formula, case, theory, strain-induced change in total energy [meV/atom]
CuAu-I-type GaAs₀.₅Sb₀.₅, "+4.5% strain along the [001] axis, no transverse cell relaxation", PBE, 12.09